Calculated properties

The reaction CH3* + H* → CH4(g) (recombinative desorption) at two neighbouring top atoms (Ga-CH3 and Ga-H) on otherwise hydrogen-passivated GaN(0001) with an in-plane strain of −3.0% (75% H coverage of the top-layer atoms, lateral cell area 0.99 nm²) was studied in r²SCAN+rVV10, where its zero-point correction to the activation barrier equals -0.08 eV and its zero-point correction to the reaction energy (to the separated products) equals 0.01 eV.